First-principles data

[DFT-LDA] HfO2 (Pbcn, SG 60), film constrained in plane to the (001) net of the polar phase, biaxially strained by -3%, in its own energetically favored orientation (remark: not checked against measurements): relative energy with respect to the ferroelectric Pca2_1 film = 53.5 meV per formula unit